zircon-type hafnium(IV) silicate, (N_O–P_Si) defect complex, charge -2, Cs symmetry | PBEsol at r2SCAN's lattice | bond length P-N (at the defect) 1.573 Å
beta-Si3N4 in P63/m, Mg on Si's site next to P on Si's site, charge -1, C1 symmetry | RPBE at r2SCAN's lattice (remark: further local modes may be missing) | bond length P-N (the shortest at the defect) 1.576 Å
alpha-quartz SiO2 in P3221, N on O's site next to P on Si's site, charge 0, C1 symmetry | HSE06 at r2SCAN's lattice | bond length P-N (at the defect) 1.514 Å